gas-phase ligand exchange Ni(CH2CHCH2)Cp + SiH2I2 → NiCpI + SiH2ICH2CHCH2 | ωB97X-D3(BJ) | entropy of the singlet transition state for step 2 of 2 relative to the separated reactants at 298 K and 1 bar -185.1 J/(mol K) | zero-point energy contribution to the transition-state enthalpy relative to the separated reactants (singlet pathway, step 2 of 2) 4.1 kJ/mol
the gas-phase insertion HfF4 + SiHCl → Hf(SiHClF)F3 | ωB97X-D3(BJ) | entropy of the singlet transition state for step 2 of 2 relative to the separated reactants at 298 K and 1 bar -155.8 J/(mol K) | zero-point energy contribution to the transition-state enthalpy relative to the separated reactants (singlet pathway, step 2 of 2) 9.6 kJ/mol
gas-phase ligand exchange Ru(EtCp)(dmpd) + AlCl3 → Ru(dmpd)Cl + Al(EtCp)Cl2, dmpd: 2,4-dimethylpentadienyl | ωB97X-D3(BJ) | entropy of the singlet transition state for step 1 of 2 relative to the separated reactants at 298 K and 1 bar -187.9 J/(mol K) | zero-point energy contribution to the transition-state enthalpy relative to the separated reactants (singlet pathway, step 1 of 2) 0.8 kJ/mol